First-principles data

1. tetragonal PdSe (space group P4<sub>2</sub>/m), geometry optimized at the r²SCAN level: r²SCAN (remark: its Fermi surface is small, so slight doping could change this greatly; it has a gap, or nearly one, in some functional, so may be no metal) mean Fermi velocity 2.50 ×10⁵ m/s
2. reduced-density amorphous InGaZnO<sub>4</sub> (ρ = 5.24 g cm⁻³), O atom (bonded to 1 In, 1 Ga and 1 Zn at 1.82 to 2.05 Å), defect-free, melt-quenched sample 8: HSE06 on r2SCAN geometries (remark: such values missed their lab check; a learned potential made the glass) quadrupole coupling C_Q of ¹⁷O 6.06 MHz